Calculated properties

Compound, Symmetry, Case, Theory, Remark, Result
amorphous indium-gallium oxide (3:1 In:Ga), -, "In atom (with a share of the trapped electrons; neighbours O at 2.03, 2.15, 2.21, 2.34 and 2.48 Å; nearest metal In at 2.91 Å; 2.78 Å from the defect) at interstitial H (charge -1; as a hydroxyl; nearest metals In at 2.4 Å, In at 2.6 Å, In at 2.8 Å, In at 2.8 Å and In at 3.5 Å)", HSE06 on r²SCAN geometries, "such values missed their lab check, which had only other elements; a learned potential made the glass; it may ionize in a larger cell; metals trap two of the electrons, and in HSE06 such forms are almost never as stable as charge +1; includes a lasting rearrangement of the glass", C_Q(¹¹⁵In) -209 MHz; asymmetry parameter η of the electric field gradient tensor 0.10
ordered Hf0.5Zr0.5O2, Pc, "Au replacing Hf (AuHf), net spin 0 μB at charge -3 and 1 μB at charge -4", r²SCAN, "it has rearranged away from the named sites; one charge is never the lowest (negative U); the host also self-traps holes; from an extrapolated curve; such barriers missed their lab check, and real ones can be far lower", Marcus barrier for hole capture in charge state -4 1.29 eV
the gas-phase protolysis Ti(NH2)Br3 + NH3 → Ti(NH2)2Br2 + HBr, -, -, transition-state theory with Eckart tunneling on ωB97M-V//ωB97X-D3(BJ), this method missed its lab check on rates, log₁₀ of the rate coefficient in cm³ molecule⁻¹ s⁻¹ at 100 °C in the high-pressure limit -21.9; log₁₀ of the rate coefficient in cm³ molecule⁻¹ s⁻¹ at 200 °C in the high-pressure limit -20.3; log₁₀ of the rate coefficient in cm³ molecule⁻¹ s⁻¹ at 300 °C in the high-pressure limit -19.1; log₁₀ of the rate coefficient in cm³ molecule⁻¹ s⁻¹ at 400 °C in the high-pressure limit -18.3
a-In–Ga–Zn–O with cation ratio In:Ga:Zn = 2:1:3, -, "O atom (bonded to 3 In and 1 Zn; 3.07 Å from the defect) at an O vacancy (charge +2; the missing O was bonded to 2 In and 2 Zn; nearest metals Zn at 1.8 Å, In at 2.6 Å, Zn at 2.6 Å, In at 2.7 Å and In at 3.4 Å)", LAK on r²SCAN geometries, such values missed their lab check; a learned potential made the glass; includes a lasting rearrangement of the glass, C_Q(¹⁷O) -2.39 MHz
amorphous In-Zn oxide (In:Zn = 2:1), -, "O atom (bonded to 2 In and 2 Zn; to 2 In and 1 Zn without the defect; 2.47 Å from the defect) at interstitial H (charge -1; as H on metal; nearest metals In at 1.9 Å, In at 2.0 Å, Zn at 2.5 Å, Zn at 2.8 Å and In at 3.0 Å)", HSE06 on r²SCAN geometries, such values missed their lab check; a learned potential made the glass; usually not the lowest form at this charge, C_Q(¹⁷O) 2.14 MHz
"Sb-doped GaN (P63mc, 2.78% of N sites substituted, 1.2×10²¹ cm⁻³)", -, "periodic array of neutral dopants, at the undoped r2SCAN lattice, no spin-orbit coupling", HSE06 on r²SCAN geometries, not checked against measurements, computed mean energy of the lowest Sb p level in the gap (above the valence band edge) 0.70 eV; computed bottom of the lowest Sb p level in the gap (above the valence band edge) 0.54 eV; computed top of the lowest Sb p level in the gap (above the valence band edge) 0.85 eV; filling of the lowest Sb p level in the gap 100 %; share on Sb of the lowest Sb p level in the gap 41 %
elementary step cyclo[C(CH3)(O)CHCCHCH]* + O* -> cyclo[C(CH3)(O)CHCCCH]* + OH* on the Rh(100) surface, -, -, rev-vdW-DF2, not checked against measurements, reaction energy at infinite separation of the adsorbed species 0.09 eV
one nitrogen atom introduced into the amorphous TiN structure, -, mean over cells, r²SCAN, "not checked against measurements; exchange with the host's own atoms wasn't searched, and may be easier; a learned potential made the glass", quantum zero-point correction to the permeation activation energy from molecular N2 gas -0.01 eV
entrance-channel complex of the gas-phase ScBr3 + CH3 → ScBr2 + CH3Br abstraction, -, doublet, ωB97X-D3(BJ), -, scandium–bromine distance for the bond that the reaction cleaves 2.43 Å; scandium-bromine bond order from Mayer analysis for the bond that the reaction breaks 1.09; C–Br separation for the bond created by the reaction 3.69 Å; Mayer bond order (MBO) of the C–Br bond created during the reaction 0.00
initially unpassivated silver (111) surface with hydrogen adsorbed to an areal density of 4.6 atoms/nm², -, "reaction H(g) → H(surface), 0.86 nm² cell", r²SCAN+rVV10, this method missed its lab check, average reaction energy from zero to this coverage -2.27 eV
[Hg(C2H7NO)(OH)]⁺ in aqueous solution, -, "distorted T-shaped, singlet, ligand bound by 1 alcohol OH and 1 amine N, protonated at coordinated alcohol O; ligand, in any protonation state: ethanolamine", ωB97M-V/SMD//B3LYP-D4 with no outer waters, -, ligand amine N–Hg Wiberg bond order 0.39; WBI(Hg–OH) 0.47
Langmuir–Hinshelwood step Si3H8* + I* → SiH3SiH2SiH2* + HI* on the Si-terminated (10-11) plane of hexagonal-phase MoSi2, -, -, harmonic transition-state theory on RPBE//rev-vdW-DF2, "a bond is so stretched that an adsorbate may be little more than its pieces; the surface itself rearranges; the barrier may be too low, as DFT didn't follow the whole path", "common logarithm of the rate constant of the back reaction in s⁻¹ per site, at 300 °C and unit coverages 4.6"
cubic Y2O3, -, "Ca–Zr defect pair (CaY–ZrY), charge -1, spin 1/2, on the Y site with 6 O at a mean 2.28 Å and the Y site with 6 O at a mean 2.28 Å, about C1 symmetry, nucleus: O with 1 Zr at 2.15 Å and 3 Y at 2.24 to 2.34 Å, 2.15 Å from the atom with the most spin", HSE06, -, ¹⁷O isotropic hyperfine coupling constant -13.3 MHz; ¹⁷O anisotropic HFCC A_aniso (A∥ = A_iso + 2A_aniso) -5.10 MHz; ¹⁷O quadrupole coupling constant -0.99 MHz; η_Q 0.21; local spin population from Voronoi analysis 0.080 electrons; l = 0 projected spin population in the atom's PAW sphere 0.002 electrons
dissociation of adsorbed AlH2(CH3) into adsorbed AlH2 and CH3 on the Al-terminated NiAl(100) surface, -, -, r²SCAN+rVV10//rev-vdW-DF2, this method puts whole depositions too far uphill, reaction energy at infinite separation of the adsorbed species -0.02 eV
gas-phase ligand-exchange reaction RhF6 + In(CH3)3 → Rh(CH3)F5 + In(CH3)2F, -, -, CCSD(T)//ωB97X-D3(BJ), "not checked against measurements; a large T1 diagnostic; a species has a lower, rearranged form; a species is a high-lying quartet, not what would really form", H(products) − H(reactants) at 298 K -202.4 kJ mol⁻¹
zinc-blende GaAs, F-43m, "interstitial Au, charge +1, no free-carrier scattering, 1e20 defects/cm³, 300 K, relaxation-time approximation", HSE06 (partly with r²SCAN force constants) + T-matrix and Boltzmann transport, "the same calculation in r2SCAN missed its lab check on dopants that give free carriers; the defect's scattering is probably a little low; rough, as an atom is too loosely held to be harmonic", cut-off frequency below which phonon modes account for 50% of the lattice heat conduction 2.0 THz; mean free path below which phonons carry 50% of the heat 59 nm
amorphous gallium-zinc oxide (1:5 Ga:Zn), -, "O atom (bonded to 4 Zn at 1.96 to 2.02 Å), defect-free, quenched sample 7", r²SCAN with semicore states, such values missed their lab check; a learned potential made the glass, C_Q(¹⁷O) -2.46 MHz
solid Fe(C7H6N)(C5H5) (C7H6N has SMILES N#CC[c-]1cccc1), -, "molecular crystal, space group P21/c, 4 formula units per primitive cell", r²SCAN-D4//rev-vdW-DF2, the same calculation in rev-vdW-DF2 missed its lab check on differences between like compounds, electronic energy change on sublimation (no vibrational terms) 97.3 kJ mol⁻¹; enthalpy of sublimation at 298 K 91.7 kJ mol⁻¹; D4 vdW part of the vibrationless sublimation energy 51.7 kJ mol⁻¹
amorphous In-Ga-Zn oxide (In:Ga:Zn = 1:4:1), -, "Zn atom (bonded to 5 O at 1.94 to 2.23 Å), defect-free, quenched sample 6", r²SCAN with semicore states, such values missed their lab check; a learned potential made the glass, ⁶⁷Zn C_Q 13.4 MHz
bare Co(0001), -, "ordered monolayer of the sulfonic acid C10H5F17O3S (R-SO3H → RSO3* + ½ H2, R = 1H,1H,2H,2H-perfluorodecyl), 3.17 molecules per nm², 1 per cell", optB88-vdW on rev-vdW-DF2 geometries, not checked against measurements, SAM formation energy per molecule vs the unfunctionalized surface and gas-phase precursor (negative if exothermic) -2.56 eV
a-In–Ga–Zn–O with cation ratio In:Ga:Zn = 1:3:2, -, "O atom (neighbours Ga at 1.88 Å (which has 5 O), Ga at 1.92 Å (5 O), Ga at 1.93 Å (5 O), In at 2.39 Å (6 O)), defect-free, quenched sample 8, 1 eV broadening, energy scale calibrated to ZnO's measured peak", r²SCAN with a full core hole, such values missed their lab check; a learned potential made the glass, leading-edge position of the O K-edge XAS at σ_abs = 0.25 Mb 532.75 eV; intensity-weighted mean energy of the O K-edge absorption (528–548 eV) 539.52 eV; position of the 1st of 3 absorption peaks at the O K edge 534.5 eV; O K-edge absorption peak energy (2nd of 3 peaks) 538.2 eV; O K-edge absorption peak energy (3rd of 3 peaks) 543.3 eV
clean W(110) surface, -, "Cl atom (bonded to 3 W of the surface) of reacted SiH3Cl (split into SiH3 (on W) and Cl (on W)), coverage 0.88 per nm²", r²SCAN+rVV10, other products may be lower, min. Cl-W bond length (to surface) 2.49 Å; d_max(Cl–W_surf) 2.60 Å; height relative to the topmost heavy atom of the surface before adsorption 1.9 Å
reaction Mo(CH2CHCH2)Cp(CO)2* → MoCp(CO)2* + CH2CHCH2* on Mo(110) precovered with 9.1 CO per nm², -, 1.75 nm² cell, r²SCAN+rVV10//rev-vdW-DF2, "the same calculation in rev-vdW-DF2 missed its lab check on clean surfaces' barriers; the barrier may be far too high, as the path may not begin at the reactant's lowest pose; the clean surface's value is doubtful", "ΔE_a,app (covered − clean), with gas-phase reference states 3.29 eV"
oxygen interstitial close to the amorphous La2O3/amorphous SiO2 interface, -, "1.8 Å into the amorphous La2O3 from interface 1, bonded to 4 La at charge +2, bonded to 4 La at charge -2", TASK, one site in one model; a metastable level in HSE06; the defect moves or rebonds away from this site; not converged with the cell's size; the same calculation in HSE06 missed its lab check, Fermi level above the amorphous La2O3 VBM at which charge states +1 and 0 have equal formation energy 0.19 eV
m-ZrO2, -, "Ga–Ta defect pair (GaZr–TaZr), charge -1, spin 1/2, about C1 symmetry, nucleus: Ga with 6 O at 1.92 to 2.23 Å, part of the defect, 3.71 Å from the atom with the most spin", HSE06, -, ⁶⁹Ga quadrupole coupling constant 10.5 MHz; η_Q 0.62; local spin population from Voronoi analysis 0.002 electrons; l = 0 projected spin population in the atom's PAW sphere 0.002 electrons
amorphous In-Ga oxide (In:Ga = 1:1), -, "O atom (bonded to 1 In and 2 Ga; 3.36 Å from the defect) at interstitial H (charge +1; as a hydroxyl; nearest metals Ga at 2.5 Å, In at 2.7 Å, In at 2.7 Å, Ga at 2.8 Å and In at 3.1 Å)", HSE06 on r²SCAN geometries, such values missed their lab check; a learned potential made the glass, C_Q(¹⁷O) 4.97 MHz
CH3 on Al/Rh-terminated RhAl(110) in the presence of preadsorbed carbon (8.9 × 10¹⁴ atoms/cm²), -, 1.01 nm² cell, rev-vdW-DF2, this method missed its lab check on clean surfaces; the surface itself rearranges; the layer rearranges into a lower form than its reference; the layer has a lower arrangement that the search missed; may include a further rebuilding of the surface; the layer is metastable, E_ad (negative = bound) -2.82 eV
β-Si3N4, P63/m, "Fe interstitial (Fe_i), neutral, 2 unpaired electrons, 1e20 defects/cm³, 300 K, relaxation-time approximation", PBEsol (partly with r²SCAN force constants) + T-matrix and Boltzmann transport, "the same calculation in r2SCAN missed its lab check; leaves out scattering by the defect's spin or reorientation; may not be converged in the phonon mesh; this method makes the pure crystal's conductivity far too high; rough, as an atom is too loosely held to be harmonic", cut-off frequency below which phonon modes account for 50% of the lattice heat conduction 4.5 THz; mean free path below which phonons carry 50% of the heat 180 nm
product complex of the gas-phase protolysis MnCp2 + PH3 → Mn(PH2)Cp + CpH, -, sextet, ωB97X-D3(BJ), -, manganese–carbon distance for the bond that the reaction cleaves 2.75 Å; manganese-carbon bond order from Mayer analysis for the bond that the reaction breaks 0.33; hydrogen–phosphorus distance for the bond that the reaction cleaves 2.64 Å; hydrogen-phosphorus bond order from Mayer analysis for the bond that the reaction breaks 0.02; Mn–P separation for the bond created by the reaction 2.42 Å; Mayer bond order (MBO) of the Mn–P bond created during the reaction 0.93
β-ZrF4(100) plus one ZrF4 formula unit, -, "reaction Zr* + 4 F* + en(g) → ZrF4(en)(g) (en = ethylenediamine) at the added Zr atom (originally bonded to 6 F), 1.54 nm² cell", RPBE//r²SCAN+rVV10, not checked against measurements, "overall reaction energy, normalized per atom removed -1.30 eV"
α-SiO2 (cristobalite) (101) functionalized with 4.9 NH2 groups per nm², -, "etch step (*O)3Si(OH) + H2O(g) → (*O)2Si(OH)2 + *OH (H2O breaking the Si-O back bond), 1.63 nm² cell", RPBE//r²SCAN+rVV10, "not checked against measurements; the surface is metastable, as it has a lower form", reactant adsorption energy (negative if bound) -0.25 eV; reaction energy from separated reactants to product 0.41 eV
the reaction O2* → 2 O* on Si-terminated Mo3Si(110) precovered with 17.0 O per nm², -, 1.35 nm² cell, rev-vdW-DF2, this method missed its lab check on clean surfaces' barriers; the layer has a lower arrangement that the search missed; the surface itself rearranges; counts from the reactant's rearranged layer; the search may have missed a lower arrangement of the layer; may include a further rebuilding of the surface; the clean surface's value is doubtful, "ΔE_a,app (covered − clean), with gas-phase reference states -0.03 eV"